zinc-blende GaN [F-43m], (110) surface, 9.7 Å film by DFT (LDA) (remark: doubtful: it includes the strain energy of another functional's geometry) → surface energy 2.07 J m-2
Pt6STe5 [Cm], (010)-oriented surface, 5.8 Å film by DFT-PBE (remark: doubtful: it includes the strain energy of another functional's geometry) → surface energy 0.95 J m-2
NaGdSSe [R3m], (11-20) surface, 6.1 Å film by SevenNet-0 (machine-learned potential) → surface energy 0.79 J m-2
MnCoPdNi [Pmm2], (110) surface, 8.5 Å film by DFT-PBE (remark: doubtful: it includes the strain energy of another functional's geometry) → surface energy 1.86 J m-2